[r²SCAN+rVV10] cell of 16 MgO formula units in the NaCl structure with 2 Zn substituting for Mg, one quasi-random cell, stress-free (remark: not checked against measurements): formation energy from 0.875 MgO (rock salt) + 0.125 ZnO (wurtzite) = 16.8 meV per formula unit